{"compound": "gas-phase reaction Ti(OMe)4 → Ti(OMe)3 + OMe", "method": "a collision-limit estimate on CCSD(T)//PBE0-D3(BJ)", "remark": "not checked against measurements", "log10 of an upper bound on the high-pressure rate constant in s⁻¹ at 200 °C": -23.1, "log10 of an upper bound on the high-pressure rate constant in s⁻¹ at 300 °C": -15.5, "log10 of an upper bound on the high-pressure rate constant in s⁻¹ at 400 °C": -10.0}
{"compound": "amorphous HfO2 with 6.7 OH per nm²", "system": "reaction O-H* + MoO2Cl2 → O-MoO2Cl* + HCl at a full inhibitor layer of butylphosphonic acid (bound by BuPO3H2 + OH* → PC4H10O3* + H2O; 3.3 per nm²), 1.19 nm² cell, gas at 10 Pa", "method": "transition-state theory on optB88-vdW//r²SCAN+rVV10", "remark": "not checked against measurements; one patch of a glass that a learned potential made; with estimated vibrations", "log10(r_net / s⁻¹) per site at 250 °C, competing reactions neglected": -2.1, "log10(r_net / s⁻¹) per site at 400 °C, competing reactions neglected": -1.8, "log10(r_net / s⁻¹) per site at 550 °C, competing reactions neglected": -1.6}